Simulation summary

PBE0-D3(BJ) on r2SCAN+rVV10 geometries gives the reaction Si-O + HBr → Si-Br + H-O of one molecule with one Si-O bond in amorphous Hf2Si2O5N2 (at one 1.67 Å bond picked as typical, with the attacked Si bonded to 2 O and 2 N, and the leaving O to 2 Si at an angle of 129° to the bond) (remark: barely checked against measurements; a learned potential made the glass; other bonds change too; probably about 0.2 eV too low, to judge by coupled cluster on molecules; the search is unsure in glasses with a metal; the highest of 2 saddles) a transition-state energy (relative to the free gas and the empty glass) of 1.90 eV. RPBE//r2SCAN+rVV10 predicts that the etch step (*O)2SiF2 + Cl(g) → (*O)SiClF2 + *O• (Cl• breaking the Si-O back bond, from the Si side) on α-quartz SiO2(0001) carrying 9.7 F per nm² (cell area 1.44 nm²) (remark: r2SCAN+rVV10 missed its lab check on barriers; semilocal DFT tends to lower or remove radicals' barriers; without the halogen atom's spin-orbit coupling) has a transition-state energy (relative to the separated reactants) of 1.37 eV. PBE0-D3(BJ) on r2SCAN+rVV10 geometries gives the reaction Se-Se + HCl → Se-Cl + H-Se of one molecule with one Se-Se bond in a-As2Se3 (at a representative 2.35 Å bond whose attacked Se binds 1 Se and 1 As and whose leaving Se binds 1 Se and 1 As at 103° to the bond) (remark: barely checked against measurements; a learned potential made the glass; other bonds change too; probably about 0.2 eV too low, to judge by coupled cluster on molecules) a transition-state energy (relative to the free gas and the empty glass) of 1.55 eV and an activation barrier (from the molecule's lowest state beside the bond) of 1.77 eV. PBE0-D3(BJ) on r2SCAN+rVV10 geometries gives the reaction Si-CH3 + CH3OH → Si-OCH3 + CH4 of one molecule with one Si-CH3 bond in hydrogenated a-SiC containing 42 atom % H (Si40C44H60 supercell) (for one 1.85 Å bond chosen for a low-energy transition state, attacked Si bonded to 4 C, leaving C bonded to 3 H and 1 Si at 105°, 111° and 116° to that bond) (remark: barely checked against measurements; the glass is a bond-switching model; probably about 0.2 eV too low, to judge by coupled cluster on molecules) a transition-state energy (relative to the free gas and the empty glass) of 1.65 eV and an activation barrier (from the molecule's lowest state beside the bond) of 1.59 eV. rev-vdW-DF2 on r2SCAN+rVV10 geometries predicts that the reaction Zr-O + H2S → Zr-SH + H-O of one molecule with one Zr-O bond in amorphous ZrO2 (at one 2.01 Å bond picked for a low transition state, with the attacked Zr bonded to 6 O, and the leaving O to 3 Zr at angles of 99° and 151° to the bond) (remark: barely checked against measurements; a learned potential made the glass; other bonds change too; probably about 0.2 eV too low, to judge by coupled cluster on molecules; the search is unsure in glasses with a metal; the highest of 2 saddles; the attacked bond doesn't fully break; a higher saddle may lie on the way) has a transition-state energy (relative to the free gas and the empty glass) of 1.22 eV. PBE0-D3(BJ) on r2SCAN+rVV10 geometries predicts that the reaction Ge-Se + NH3 → Ge-NH2 + H-Se of one molecule with one Ge-Se bond in a-GeSe (one Ge–Se–Ge linkage of 94° picked for low TS energy, reacting bond 2.43 Å, with 2 Se and 2 Ge on the attacked Ge and 2 Ge on the leaving Se) (remark: barely checked against measurements; a learned potential made the glass; probably about 0.2 eV too low, to judge by coupled cluster on molecules; the highest of 2 saddles) has a transition-state energy (relative to the free gas and the empty glass) of 1.14 eV and an activation barrier (from the molecule's lowest state beside the bond) of 1.56 eV. rev-vdW-DF2 on r2SCAN+rVV10 geometries predicts that the reaction Ge-Se + NH3 → Ge-NH2 + H-Se of one molecule with one Ge-Se bond in amorphous GeSe2 (at one 2.35 Å bond picked as typical, with the attacked Ge bonded to 4 Se, and the leaving Se to 2 Ge at an angle of 107° to the bond) (remark: barely checked against measurements; a learned potential made the glass; probably about 0.2 eV too low, to judge by coupled cluster on molecules; the highest of 2 saddles) has a transition-state energy (relative to the free gas and the empty glass) of 1.04 eV and an activation barrier (from the molecule's lowest state beside the bond) of 1.12 eV. r2SCAN on r2SCAN+rVV10 geometries gives the reaction Ge-S + H2S → Ge-SH + H-S of one molecule with one Ge-S bond in a-GeS2 (local geometry of one site selected for a low transition state: Ge–S 2.14 Å, Ge–S–Ge 100°, 3 S nearest neighbours at the attacked Ge, 2 Ge at the leaving S) (remark: barely checked against measurements; a learned potential made the glass; probably about 0.2 eV too low, to judge by coupled cluster on molecules; the attacked bond doesn't fully break) a transition-state energy (relative to the free gas and the empty glass) of 0.07 eV and an activation barrier (from the molecule's lowest state beside the bond) of 0.88 eV. PBE0-D3(BJ) on r2SCAN+rVV10 geometries predicts that the reaction Si-O + CH3OH → Si-OCH3 + H-O of one molecule with one Si-O bond in Si40O40N18C10H14 model of amorphous SiOCN with 11 at.% hydrogen (3-bond average, typical sites) (remark: barely checked against measurements; the glass is a bond-switching model; probably about 0.2 eV too low, to judge by coupled cluster on molecules; at some sites the attacked bond doesn't fully break; at some sites a higher saddle may lie on the way) has a transition-state energy (relative to the free gas and the empty glass) of 2.26 eV and an activation barrier (from the molecule's lowest state beside the bond) of 2.83 eV. rev-vdW-DF2//r2SCAN+rVV10 predicts that the etch step (*N)SiF3 + HF(g) + HF(g) → *NH + HF(g) + SiF4(g) (HF breaking the last Si-N back bond, with a second HF as the proton's relay; once the site has reacted with 2 HF) on (0001)-oriented β-Si3N4 covered by OH and NH species at respective areal densities of 6.0 and 6.0 per nm² (in-plane cell area of 1.50 nm²) (remark: r2SCAN+rVV10 missed its lab check on barriers; the surface is metastable, as it has a lower form) has a transition-state energy (relative to the separated reactants) of 0.36 eV. r2SCAN on r2SCAN+rVV10 geometries gives the reaction Ge-O + HCl → Ge-Cl + H-O of one molecule with one Ge-O bond in a-GeO2 (min. found across such bonds) (remark: barely checked against measurements; a learned potential made the glass; probably about 0.2 eV too low, to judge by coupled cluster on molecules; a higher saddle may lie on the way) a transition-state energy (relative to the free gas and the empty glass) of 0.19 eV.